optB86b-vdW on r2SCAN geometries run on MoSi₂ (molybdenum silicide) in I4/mmm, vacancy-mediated migration of lithium, replacing silicon, with a silicon-site vacancy as its partner (remark: not checked against measurements; activation energies built on it missed their lab check) finished: migration barrier (within the (001) plane) = 0.34 eV, upper bound on the migration barrier (in all three dimensions) = 1.80 eV, top of the highest hop in which the guest moves (above the lowest guest-vacancy pair) = 0.09 eV
LAK + Boltzmann transport run on hcp-Ru(112̄0) slab with one Cl atom adsorbed per supercell, cell cross-section parallel to the surface: 80 Å² (remark: the same calculation in r2SCAN missed its lab check) finished: diffuseness 1 - p of electron scattering (share of drift momentum lost, 0 if specular) = 0.744, added resistivity times thickness per surface of a thick film (averaged over current directions) = 5.71 μΩ cm nm, added resistivity times thickness per surface of a thick film (current along [0001]) = 2.97 μΩ cm nm, added resistivity times thickness per surface of a thick film (current along [1-100]) = 8.45 μΩ cm nm, diffuse-scattering cross-section per defect = 7.8 Å², rise in resistivity times thickness over the clean surface's, scaled to one defect per nm² = 0.60 μΩ cm nm
transition-state theory with Eckart tunneling on r2SCAN-D4//ωB97X-D3(BJ) run on gas-phase reaction SiCl3(CH2CH2CH3) + Si(OSiH3)3 → SiCl2(CH2CH2CH3) + SiCl(OSiH3)3, second reactant: a molecular model of an E′ centre, which is a threefold Si with an unpaired electron; surface modeled: silica (remark: not checked against measurements) finished: log10 of the rate constant in cm³ molecule⁻¹ s⁻¹ (100 °C, high-pressure limit) = -23.7, log10 of the rate constant in cm³ molecule⁻¹ s⁻¹ (200 °C, high-pressure limit) = -22.3, log10 of the rate constant in cm³ molecule⁻¹ s⁻¹ (300 °C, high-pressure limit) = -21.3, log10 of the rate constant in cm³ molecule⁻¹ s⁻¹ (400 °C, high-pressure limit) = -20.6
DD-PBE0 on HSE06 geometries run on diamond cubic Si in Fd-3m, interstitial Mn, charge +2, spin 5/2, about Td symmetry, nucleus: Si with 4 Si at 2.35 Å, 4.82 Å from the atom with the most spin, mean of 4 alike (remark: the isotropic part lacks core polarization) finished: isotropic ²⁹Si hyperfine coupling a = -1.88 MHz, axial ²⁹Si hyperfine coupling b (A∥ = a + 2b) = -0.81 MHz
rev-vdW-DF2 run on Rh/m-HfO₂(1̄11) (single adatom, clean surface), non-reacted adsorption configuration (remark: the same calculation in r2SCAN+rVV10 missed its lab check; rests on an intact structure that is metastable against reacting with the surface) finished: binding energy against the free atom (positive if bound) = 2.88 eV
r2SCAN-D4//ωB97X-D3(BJ) run on gaseous WCp(NO), name: (cyclopentadienyl)(nitrosyl)tungsten (remark: not checked against measurements; a ground state's spin is unsure) finished: vertical ionization energy = 6.73 eV, adiabatic ionization energy = 6.56 eV, vertical electron affinity = 1.24 eV, adiabatic electron affinity = 1.33 eV
DFT (r2SCAN) run on amorphous In-Zn oxide (In:Zn = 1:1), Zn atom (bonded to 4 O; 3.50 Å from the defect) at an O vacancy (charge 0; the missing O was bonded to 3 In; nearest metals In at 1.8 Å, In at 1.9 Å, In at 2.7 Å, Zn at 3.0 Å and Zn at 3.3 Å) (remark: such values missed their lab check; a learned potential made the glass) finished: quadrupole coupling C_Q of ⁶⁷Zn = 28.2 MHz, field-gradient asymmetry η = 0.56
B3LYP-D4/C-PCM run on the aqueous cleavage of the Si-Ge bond of SiH(GeH3)(OH)-GeH3 (a cluster model of SiGe) by HF, 3 further explicit waters, etchant at 1 mol/L, associative path (remark: this method missed its lab check; ωB97M-V's barriers for Ge and SiGe are far above those from measured etch rates) finished: Gibbs energy rise at 25 °C (between the two points that set ωB97M-V's barrier) = 81.2 kJ/mol
RPBE//rev-vdW-DF2 run on reaction Mo(CH2CHCH2)Cp(CO)2* → Mo(CH2CHCH2)(CO)2* + (Cp)* on Mo(110) precovered with 4.6 H per nm², surface cell area 1.75 nm² (remark: DFT didn't follow the whole path) finished: energy of the transition state relative to the gas-phase reactant = -0.07 eV
ωB97M-V//ωB97X-D3(BJ) run on gaseous Ge(SH)2, name: bis(sulfanyl)germanium finished: ground-state spin multiplicity = 1
transition-state theory on HSE06-D3(BJ)//r2SCAN+rVV10 run on amorphous SiO2 with 4.1 OH per nm², MoCl5 adsorbed on a full inhibitor layer of (tert-butyl)(dimethylamino)dimethylsilane (bound by SiMe2(tBu)(NMe2) + H* → SiC6H15* + C2H7N; 2.1 per nm²), 1.45 nm² cell, gas at 10 Pa (remark: not checked against measurements; one patch of a glass that a learned potential made; the slab has a lower form; with estimated vibrations) finished: log10 of the equilibrium fractional coverage by the intact molecule, ignoring reactions (400 °C) = -7.1
HSE06 (partly with r2SCAN force constants) + T-matrix and Boltzmann transport run on C in Fd-3m, F on C's site, charge +2, 1 unpaired electron, no free-carrier scattering (remark: the same calculation in r2SCAN missed its lab check on dopants that give free carriers; leaves out scattering by the defect's spin or reorientation; from a small supercell, whose images affect the defect strongly) finished: lattice thermal conductivity at 300 K (1e17 defects/cm³) = 2590 W/(m K), lattice thermal conductivity at 300 K (1e18 defects/cm³) = 2420 W/(m K), lattice thermal conductivity at 300 K (1e19 defects/cm³) = 1660 W/(m K), lattice thermal conductivity at 300 K (1e20 defects/cm³) = 645 W/(m K)
r2SCAN+rVV10//rev-vdW-DF2 run on step with initial state cyclo[C(CH)CCHCHCH]* and final state CHCCHCHCHC* on Pt (111) (remark: not checked against measurements) finished: reaction energy (each species adsorbed separately) = -0.51 eV
transition-state theory on optB88-vdW//r2SCAN+rVV10 run on Cu2O(100) with 5.6 bridging OH per nm² (a model of copper's native oxide), reaction C4H12NOSi* + H2 → C4H13NOSi + H* at a full inhibitor layer of bis(dimethylamino)dimethylsilane (bound by SiMe2(NMe2)2 + H* → SiC4H12N* + C2H7N; 1.4 per nm²), 1.43 nm² cell, gas at 10 Pa (remark: r2SCAN+rVV10 missed its lab check on layers' densities and losses) finished: log10 of the net rate per site in s⁻¹, ignoring competing reactions (150 °C) = -9.1, log10 of the net rate per site in s⁻¹, ignoring competing reactions (250 °C) = -6.9, log10 of the net rate per site in s⁻¹, ignoring competing reactions (350 °C) = -5.4, log10 of the net rate per site in s⁻¹, ignoring competing reactions (450 °C) = -4.3
hybrid DFT (HSE06) run on AlN (aluminum nitride), palladium replacing aluminum, lowest formation energy configuration for each q (remark: it may have changed its form; not checked against measurements) finished: change in formation energy at -2% biaxial strain in the (001) plane (charge -1, Fermi level at the valence band top) = 425 meV
r2SCAN+rVV10//rev-vdW-DF2 run on dissociation step *CHNH₂ → *NH₂ + *CH on the (111) facet of Rh (remark: not checked against measurements; the slab's lower magnetic state isn't used) finished: reaction energy (each species adsorbed separately) = -0.53 eV